Simulation summary

gaseous RuI2(CO)3, name: tricarbonyldiiodoruthenium
functional: ωB97M-V//ωB97X-D3(BJ)
multiplicity of the electronic ground state: 1

gaseous MoH(SiH3O)Cl3
functional: ωB97M-V//ωB97X-D3(BJ)
ground-state spin multiplicity (2S+1): 2

gaseous P(OH)2⁻, in loosely held pieces, anion of: dihydroxophosphorus
functional: ωB97M-V//ωB97X-D3(BJ)
remark: a ground state's spin is unsure
multiplicity of the electronic ground state: 3

gaseous Co(tfac)2, tfac: trifluoroacetylacetonato
functional: ωB97M-V//PBE0-D3(BJ)
ground-state spin multiplicity (2S+1): 4

gaseous SnMe2(CF3)⁺, cation of: dimethyl(trifluoromethyl)tin
functional: ωB97M-V//ωB97X-D3(BJ)
multiplicity of the electronic ground state: 1

gaseous Re(OH)⁻, anion of: hydroxorhenium
functional: ωB97M-V//ωB97X-D3(BJ)
multiplicity of the electronic ground state: 6

gaseous SiH(OH), name: hydrido(hydroxo)silicon
functional: ωB97M-V//ωB97X-D3(BJ)
multiplicity of the electronic ground state: 1

gaseous MnCp2, name: bis(cyclopentadienyl)manganese
functional: ωB97M-V//ωB97X-D3(BJ)
remark: a ground state's spin is unsure
multiplicity of the electronic ground state: 2

gaseous IrF3(NH2)⁺, cation of: amidotrifluoroiridium
functional: ωB97M-V//ωB97X-D3(BJ)
remark: a ground state's spin is unsure; spin-contaminated
multiplicity of the electronic ground state: 3

gaseous Pd(acac)2⁺, cation of: bis(acetylacetonato)palladium
functional: ωB97M-V//ωB97X-D3(BJ)
multiplicity of the electronic ground state: 2

gaseous Rh(SiH3)⁺, rearranged, cation of: (silyl)rhodium
functional: ωB97M-V//ωB97X-D3(BJ)
multiplicity of the electronic ground state: 2

gaseous Ti(CH3)Cl2
functional: ωB97M-V//ωB97X-D3(BJ)
ground-state spin multiplicity (2S+1): 2